Computed values

r2SCAN gives Ba2 O4 W1 (I4/mmm) a mean absorption of a small sphere in water from 700 to 1350 nm of 16.2 μm² per μm³ and a mean absorption of a small sphere in water from 400 to 700 nm of 13.1 μm² per μm³.